Compound & Symmetry & Functional & Remark & Highest Γ-point phonon frequency [1/cm] \\
\hline
Au3Sn4 & R-3m & DFT-PBEsol & without LO-TO splitting & 142 \\